| formula | theory | zero-point energy change on adsorption [eV] | net Bader charge on the adsorbate [e] | work function change on adsorption (one adsorbate per 1.11 nm²) [eV] | highest harmonic wavenumber of the adsorbate [cm-1] |
|---|---|---|---|---|---|
| CH3F/Mo(321) | rev-vdW-DF2 | 0.03 | -0.05 | -0.51 | 3078 |